| formula | space group | system | functional | result |
|---|---|---|---|---|
| In5NiMg | P4/mmm | Ca on the Mg site (Ca_Mg), substitution level 1/4 | PBEsol | substitution energy -1.43 eV |
| In2AgYb | Cmcm | - | PBEsol | shear modulus (Hill average) 31.84 GPa; Young's modulus (Hill average) 81.75 GPa; highest zone-centre vibration of the computed cell 157.1 cm⁻¹; Poisson's ratio (Hill average) 0.284; longitudinal speed of sound in a polycrystal 3.372 km/s; transverse speed of sound in a polycrystal 1.852 km/s |